DFT results

Crystal	Space group	Theory	Volume per atom [Å³/atom]
cubic PtNiAl$_{2}$	Fm$\bar{3}$m	MS-PBEl	13.2
EuMg2Ge2	I4/mmm	r2SCAN	22.3
orthorhombic Y$_{2}$Ga$_{3}$	Cmcm	PET-OMat-S (machine-learned potential)	22.5
tetragonal Pt$_{2}$CuGa	P4/mmm	PBEsol	13.8